Calculated properties

With transition-state theory on HSE06-D3(BJ)//r2SCAN+rVV10 with a ωB97M-V cluster correction, we obtain for the reaction PH3(g) → PH2* + H* (dissociative adsorption) at two bonded surface atoms (bare Si and bare Si) on otherwise H-covered Si(110) (1.25 nm² cell) (remark: r2SCAN+rVV10 missed its lab check on barriers) a log10 of the rate constant in s⁻¹ from the adsorbed state at 800 °C of 9.1 and a log10 of the rate constant in s⁻¹ from the adsorbed state at 1000 °C of 9.7.